- bare Ru(0001) versus AlN(0001), with NH2 on three in four of the top Al atoms and NH3 on the rest, initial uptake of bis(ethylcyclopentadienyl)ruthenium after the inhibitor trimethoxy(propyl)silane (100 Pa; a full layer wherever it stays), precursor at 10 Pa: transition-state theory on rev-vdW-DF2//r2SCAN+rVV10 (no better than guessing on published processes) (remark: this method missed its lab check on sticking probabilities; first steps on ideal surfaces, not a film's selectivity; this approach missed its lab check on selectivity; uptake on AlN may be too low; uptake on Ru(0001) is rough) log10[uptake rate on Ru(0001) / uptake rate on AlN] at 150 °C 18.4, log10[uptake rate on Ru(0001) / uptake rate on AlN] at 250 °C 14.7, log10[uptake rate on Ru(0001) / uptake rate on AlN] at 350 °C 12.2